Computed values

Within r²SCAN+rVV10, Ta2WVS8 (space group Pmm2) is found to have a computed band gap of 0.0 eV.